DFT results

GaF3(01-12) slab at its fivefold-coordinated site, reaction Ga(acac)2* + F* + Hacac(g) → Ga(acac)3* + HF(g) at a top Ga atom (originally bonded to 5 F), cell area 2.01 nm² by rev-vdW-DF2//r²SCAN+rVV10 (remark: not checked against measurements; a state may be metastable) → reaction energy of the ligand's uptake 0.93 eV
molecular N2 trapped interstitially in an amorphous In/Ga/Zn oxide, In:Ga:Zn = 2:1:1, at a site next to a void, relaxing in charge state 0 to molecular N2 with one N not bonded to any metal and the other bonded to Zn at 2.43 Å, Fermi level at the CBM, relative to N2 gas by HISS (remark: a learned potential made the glass; not checked against measurements; without dispersion; one site in one model) → formation energy (charge 0) 0.41 eV
Ni(CH2CHCH2)Cp adsorbed on Ni/Si-terminated NiSi(010) (axes b < a < c) by optB88-vdW//rev-vdW-DF2 (remark: the same calculation in rev-vdW-DF2 missed its lab check) → formation energy (against Ni(CH2CHCH2)Cp(g)) -2.22 eV, formation energy (against Ni(s), CH4(g) and H2(g)) 7.58 eV
In-Ga-Zn oxide (amorphous, 1:1:4 metal atomic ratio), In atom (neighbours O at 2.01, 2.09, 2.17, 2.20 and 2.22 Å; nearest metal Zn at 2.67 Å; 4.36 Å from the defect) at an O vacancy (charge +1; the missing O was bonded to 1 Ga and 3 Zn; nearest metals Ga at 1.7 Å, Zn at 1.7 Å, Zn at 2.2 Å, Zn at 2.6 Å and Zn at 2.9 Å) by r²SCAN (remark: a learned potential made the glass; this form is never the stable one in HSE06) → net s spin on the atom (in its PAW sphere) 0.001 electrons, net p spin on the atom (in its PAW sphere) 0.000 electrons, net d spin on the atom (in its PAW sphere) 0.000 electrons
the gas-phase protolysis RhCl3 + HCOOH → Rh(HCOO)Cl2 + HCl by PBE0-D3(BJ)//ωB97X-D3(BJ) (remark: the same calculation in ωB97M-V missed its lab check on activation energies; the saddle lies below the separated products; a ground state's spin is unsure) → activation enthalpy at 298 K (from separated reactants, triplet path) -22.1 kJ/mol
gaseous [GaEt3]2 by PBE0-D3(BJ) → dipole moment 0.00 D, HOMO energy -6.78 eV, computed HOMO-LUMO gap 6.42 eV, zero-point energy 1024.7 kJ/mol, standard entropy at 298 K 690 J/(mol K), harmonic wavenumber of the strongest infrared band 3029 cm-1
CH2CC(ads) on Al3Sc(111) with Al/Sc termination by RPBE//rev-vdW-DF2 (remark: the same calculation in rev-vdW-DF2 missed its lab check) → formation energy (against CH4(g) and H2(g)) 5.03 eV
gas-phase reaction SiH3(OSiMe3) → SiH2 + SiMe3(OH) by ωB97M(2)//PBE0-D3(BJ) (remark: not checked against measurements) → activation enthalpy at 298 K (one step) 336.5 kJ/mol
the reaction CNH* → NH* + C* on Si/Ti-terminated C54-TiSi2(131) (axes a < b < c) by harmonic transition-state theory on r²SCAN+rVV10//rev-vdW-DF2 (remark: the same calculation in rev-vdW-DF2 missed its lab check on barriers; the surface itself rearranges) → log10 of the backward rate constant in s⁻¹ (300 °C, per site at unit coverages) -6.3
surface reaction cyclo[CH(SiCl)CHCHCHCH](ads) → cyclo[CH(Si)CHCHCHCH](ads) + Cl(ads) on MnP-type RhSi(011) (Si termination, b < a < c setting) by rev-vdW-DF2 → Cl-Si distance in the transition state (breaking bond) 2.76 Å, magnitude of the transition state's imaginary frequency (rigid slab) 36 cm-1, net Bader charge on the adsorbate in the transition state -1.10 e, zero-point correction to the forward barrier -0.02 eV
reactant complex of the gas-phase reaction Hf(N(CH3)2)3Cp + C6H5OH → Hf(OC6H5)(N(CH3)2)3 + CpH, singlet; second reactant: a molecular model of a phenolic hydroxyl; surface modeled: an oxidised carbon mask, or a resist by r²SCAN-D4//ωB97X-D3(BJ) (remark: not checked against measurements) → enthalpy at 298 K relative to the separated reactants -42.3 kJ/mol
dissociation of adsorbed CH3C(CH)C(CH2)CH2 into adsorbed CH3C(C)C(CH2)CH2 and H on Ru(10-15) by rev-vdW-DF2 (remark: not checked against measurements) → reaction energy (each species adsorbed separately) -0.64 eV